Simulation summary

At the r²SCAN level, orthorhombic F<sub>3</sub>Li<sub>2</sub>Rb (Cmc2<sub>1</sub>) shows a V/N of 13 A^3/atom. According to r²SCAN, Rb2O3(ClO4) (Imm2) has a V/N of 17 A^3/atom.